Simulation summary

| Compound | Case | Functional | Remark | ΔETS relative to the clean surface (gas-phase reference for both) [eV] |
|---|---|---|---|---|
| surface reaction N₂O(ads) → NO(ads) + N(ads) on Cp-covered Mo(110) (2.3 Cp nm⁻²) | slab area 1.75 × 10⁻¹⁴ cm² per cell | rev-vdW-DF2 | this method missed its lab check on clean surfaces' barriers; the clean surface's cell may differ in width; the clean surface's value is doubtful | -0.40 |
| Ru(dmpd)2* → Ru(CH₃C(CH₂)CHC(CH₂)CH₂)(dmpd)* + H* on Ru(101̄5) at 5.9 CO per nm² precoverage | 1.69 nm² cell, dmpd: 2,4-dimethylpentadienyl | rev-vdW-DF2 | this method missed its lab check on clean surfaces' barriers; it binds differently on the clean surface | 0.81 |
| bond scission in CCHC* to give CHC* and a carbon adatom on Rh(211) with a pre-existing oxygen adlayer of 19.7 atoms per nm² | slab area 1.07 × 10⁻¹⁴ cm² per cell | rev-vdW-DF2 | this method missed its lab check on clean surfaces' barriers; the surface itself rearranges; may include a further rebuilding of the surface | 3.42 |
| step IrCl(CO)₃* + B* → Ir(CO)₃* + BCl* on Ir(111) with a preadsorbed B coverage of 21.3 nm⁻² | slab area 1.03 × 10⁻¹⁴ cm² per cell | RPBE//rev-vdW-DF2 | the search may have missed a lower arrangement of the layer | 1.44 |